Compound  Case  Functional  Remark  NQCC C_Q for ¹⁷O [MHz]  ηQ
amorphous InGaZnO4 quenched at 270 K/ps  O atom (neighbours Ga at 1.85 Å (which has 4 O), Ga at 1.95 Å (5 O), Zn at 2.10 Å (4 O), In at 2.24 Å (5 O); 2.92 Å from the defect) at an O vacancy (charge +2; the missing O was bonded to 2 In and 1 Ga; nearest metals In at 2.6 Å, In at 2.6 Å, Zn at 2.8 Å, In at 2.9 Å and Ga at 3.1 Å)  LAK on r2SCAN geometries  such values missed their lab check; a learned potential made the glass  2.82  0.21